r2SCAN ΔSCF on r2SCAN+rVV10 geometries run on bare NiSi(010), in the setting Pnma, whose b is the shortest axis, surface Ni atom (bonded to 4 Si, and to N of the adsorbate; 0.4 Å above the adsorbate-free surface's top heavy atom) beside intact adsorbed Ta(NMe2)5, coverage 0.44 per nm² (remark: its lab check passed, but had no case like this; the thin slab distorts; the surface is metastable, as it has a lower form; at best metastable, as a reacted form is lower) finished: core-level Ni 2p3/2 binding-energy shift (relative to the substrate's own line) = -0.80 eV, initial-state part of the Ni 2p3/2 shift (relative to the substrate's own line) = -0.74 eV, final-state (screening) part of the Ni 2p3/2 shift (relative to the substrate's own line) = -0.06 eV